L12 Fe3Ge, (311) surface plane, film thickness 4.3 Å; r2SCAN meta-GGA (remark: doubtful: the cells may differ in a second way, such as a distortion that only some of them made, so their differences needn't come from the stated change); surface energy 1.81 J/m2